We ran HSE06-D3(BJ)//r2SCAN+rVV10 on the reaction Si-H* + SiH3Me → Si-SiH2Me* + H2 (ligand exchange on a hydrogen-ended surface) on Si(100)-(2×1), with one H on each dimer atom (1.18 nm² cell) (remark: not checked against measurements) and found that its adsorption energy before reaction (negative if bound) is -0.33 eV and its reaction energy (from the separated reactants to the separated products) is -0.31 eV.
When the etch step (*NH)Si(CH3)3 + HCl(g) → *NH2 + SiCl(CH3)3(g) (HCl breaking the last Si-N back bond) on α-cristobalite SiO2(101) with 4.9 single silanols per nm² (1.63 nm² cell) is calculated with HSE06-D3(BJ)//r2SCAN+rVV10 with a CCSD(T) cluster correction (remark: not checked against measurements; a proton is already shared or passed in the adsorbed state), the adsorption energy before reaction (negative if bound) is -0.76 eV.
We ran rev-vdW-DF2//r2SCAN+rVV10 on the etch step NF3(g) → 3 F (each on 1 Si) + N (on 1 N), with the surface's Si-N parted, and Si-N and Si-N formed (NF3 breaking its N-F bond) on clean β-Si3N4(0001) surface (1.50 nm² surface cell) (remark: not checked against measurements; the surface is metastable, as it has a lower form) and found that its adsorption energy before reaction (negative if bound) is -0.48 eV and its reaction energy (from the separated reactants to the product) is -12.51 eV.
We ran rev-vdW-DF2//r2SCAN+rVV10 on the reaction Ge2H6(g) + Cl* → GeH3* + GeH3Cl(g) (exchange with a surface group; the two bonds swap partners) at a surface Ge atom on chlorine-terminated Ge(001)-2×1 surface (2.56 nm² surface cell) (remark: not checked against measurements) and found that its adsorption energy before reaction (negative if bound) is -0.22 eV, its reaction energy (from the separated reactants to the separated products) is -0.35 eV, its reaction energy (from the separated reactants to the adsorbed products, before desorption) is -0.44 eV and its desorption energy of the gaseous product is 0.10 eV.
When the ligand transfer F* + HCOOH → HCOO* + HF, which hands HCOO to a top Al atom (originally bonded to 2 O and 2 F) on α-Al2O3(0001) slab with a fluorinated surface holding 10.2 F per nm² (1.37 nm² surface cell) is calculated with HSE06-D3(BJ)//r2SCAN+rVV10 (remark: not checked against measurements; the starting site has a lower form), the adsorption energy before reaction (negative if bound) is -1.62 eV, the reaction energy (from the separated reactants to the separated products) is -0.35 eV, the reaction energy (from the separated reactants to the adsorbed products, before desorption) is -1.18 eV and the desorption energy of the gaseous product is 0.83 eV.